Computed values

crystal  symmetry  functional  result
As₄HfNi₃PdTi₂  Pm  DFT (r2SCAN)  resistivity times mean free path along worst axis 183 ×10⁻¹⁶ Ω m²
Ag5S2F2  C2/m  DFT (r2SCAN)  resistivity times mean free path along worst axis 173 ×10⁻¹⁶ Ω m²
SrSc2Pt9  R-3m  DFT (r2SCAN)  resistivity times mean free path along worst axis 23.3 ×10⁻¹⁶ Ω m²
CuSi₂Zr₂  C2/m  DFT (r2SCAN)  resistivity times mean free path along worst axis 23.7 ×10⁻¹⁶ Ω m²
Au₂CaSi  Cmcm  DFT (r2SCAN)  resistivity times mean free path along worst axis 30.6 ×10⁻¹⁶ Ω m²
VSb  Pmma  r²SCAN+rVV10  resistivity times mean free path along worst axis 29.0 ×10⁻¹⁶ Ω m²; spin polarisation of current 6 %
PSc₂Si  Cmcm  DFT (r2SCAN)  resistivity times mean free path along worst axis 38.9 ×10⁻¹⁶ Ω m²
Mo₂NbW₃  Imma  DFT (r2SCAN)  resistivity times mean free path along worst axis 9.35 ×10⁻¹⁶ Ω m²